DFT results

compound & space group & method & remark & hole mass (harmonic mean over directions) [m_e] \\
\hline
C₅Si₄Zr & Imm2, orthorhombic & GFN1-xTB (tight binding) & doubtful & 3.956 \\